* GaHf2O4 in No. 7: DFT (r2SCAN) ρ_calc 9.19 g cm⁻³, energy relative to competing phases 78 meV/atom, cohesion energy 7.03 eV per atom, Fermi-level density of states 0.05 per eV per atom
* TlNdTe2 in No. 166, (10-17)-oriented surface: r²SCAN+rVV10 surface energy per unit area 0.42 J m-2
* 4H-SiC in No. 186: hybrid DFT (HSE06) calculated lowest direct bandgap 4.37 eV [observed: SiC (cubic, F-43m): smallest direct gap = 6.0 eV (300 K)]
* MnScThO5 in No. 7: r²SCAN+U largest atomic magnetic moment 3.35 μB, magnetisation μ0M 0.00 T, energetic preference for ferromagnetism over the lowest-lying alternative ordering -3 meV per magnetic atom
* AlO(CO3) in No. 40: r²SCAN+rVV10 largest atomic magnetic moment 0.68 μB, magnetisation μ0M 0.00 T, energetic preference for ferromagnetism over the lowest-lying alternative ordering -1 meV per magnetic atom
* MnCoGa2 in No. 123: DFT (r2SCAN) calculated bandgap 0.00 eV
* Ag2ZnIn in Pmmn: hybrid DFT (HSE06) calculated bandgap 0.00 eV
* TiWN3 in No. 62: DFT (r2SCAN) volume per atom 9.2 Å³ per atom
* MnVO4 in No. 8: r²SCAN+U bulk modulus B0 100 GPa
* CuCrO4 in No. 15: r²SCAN+U altermagnetic (AM) stabilisation energy ΔE = min(E_non-AM) − min(EAM) -2.6 meV per magnetic atom
* RuSbTe4 in P2/m: r²SCAN+rVV10 heat of formation -0.21 eV per atom
* Sc9B in P-3m1: DFT (r2SCAN) heat of formation -0.12 eV per atom
* Sr2RuIO6 in R-3: DFT (r2SCAN) ρ_calc 5.09 g cm⁻³, energy relative to competing phases 84 meV/atom, cohesion energy 4.62 eV per atom
* In3N in No. 160: DFT (r2SCAN) heat of formation 0.04 eV per atom
* NiIr2O5 in Pmn21: r²SCAN+U ρ_calc 10.50 g cm⁻³, energy relative to competing phases 46 meV/atom, Fermi-level density of states 0.35 per eV per atom
* CaMn2Ge2H in P4/mmm: DFT (r2SCAN) bulk modulus B0 71 GPa
* ZrNb3Mn6Fe2 in No. 156, (10-12)-oriented surface: DFT (r2SCAN) surface energy per unit area 2.45 J m-2
* La3Rh2Pt in R-3c: DFT (r2SCAN) volume per atom 25.4 Å³ per atom
* CaCoCrVSe6 in No. 8: DFT (r2SCAN) volume per atom 21.3 Å³ per atom
* Cu2Ni7O12 in No. 12: r²SCAN+U shear elastic modulus 77 GPa, elastic modulus 199 GPa
* Ba2SnTcO6 in No. 123: r²SCANh volume per atom 13.5 Å³ per atom
* ScSbO4 in I41md: DFT (r2SCAN) shear elastic modulus 95.2 GPa, elastic modulus 245 GPa
* cavoite (CaV3O7): r²SCAN+U bulk modulus B0 59 GPa
* Mn2WO5 in No. 2: r²SCAN+U calculated bandgap 2.25 eV
* CuAl2PN4 in No. 121, temperature: 300, mass of: Cu, mass: 27.0: Boltzmann equation in PET-MAD, on a structure that the potential relaxed and DFT didn't, with Cu's mass set to 27 relative coherence contribution to the lattice thermal conductivity at 300 K (BTE, machine-learned potential, mass of one element modified) 0.52 %, four-phonon scattering fraction for heat-carrying phonons at 300 K (BTE, MLIP, one element's mass changed) 7.6 %, phonon mean free path at 50% cumulative lattice thermal conductivity at 300 K (BTE, machine-learning potential, one element's mass changed) 191.6 nm, lattice thermal conductivity along the a axis at 300 K from the Boltzmann transport equation using a machine learning interatomic potential, with the mass of one element altered 42.75 W/mK, κL along b at 300 K (BTE, MLIP, one element's mass modified) 42.75 W/mK, c-axis κL at 300 K (MLIP, phonon BTE, one element's mass modified) 60.21 W/mK
* TiSnO2 in P2/m: r²SCAN+U+rVV10 heat of formation -2.42 eV per atom
* Co3AsO6 in No. 146: r²SCAN+U largest atomic magnetic moment 2.56 μB, magnetisation μ0M 0.00 T, energetic preference for ferromagnetism over the lowest-lying alternative ordering -6 meV per magnetic atom
* PmUSn3 in P-4m2: DFT (r2SCAN) volume per atom 27.7 Å³ per atom
* ZnSiO2 in Ima2: DFT (r2SCAN) ρ_calc 1.76 g cm⁻³, energy relative to competing phases 528 meV/atom, cohesion energy 4.69 eV per atom
* LiB2H7 in No. 91, (100)-oriented surface: DFT (r2SCAN) surface energy per unit area 0.13 J m-2
* NbV2S in No. 63: DFT (r2SCAN) bulk modulus B0 214 GPa
* Sr2TeO5 in No. 15: DFT (r2SCAN) ρ_calc 5.59 g cm⁻³, energy relative to competing phases 20 meV/atom, cohesion energy 4.82 eV per atom